Al$_3$NiRu$_2$ in P4/mmm | WC | density of electronic states g(E) within roughly 0.2 eV on either side of the Fermi level: 0.566 states/eV per atom
Al$_2$CrNb$_3$B$_2$ in P3m1 | PBEsol+SOC | density of electronic states g(E) within roughly 0.2 eV on either side of the Fermi level: 0.456 states/eV per atom
LaRh2O6 in P-31m, +2.4% biaxial strain in the (10-10) plane | MS0 | density of electronic states g(E) within roughly 0.2 eV on either side of the Fermi level: 0.308 states/eV per atom | degree of spin polarisation around E$_F$: -90.06 % | largest local magnetic moment (spin contribution): 0.768 μ_B
InAs in Fm-3m, on the lattice of InSb | TM | density of electronic states g(E) within roughly 0.2 eV on either side of the Fermi level: 0.725 states/eV per atom | mean Fermi speed: 7.052 10⁵ m/s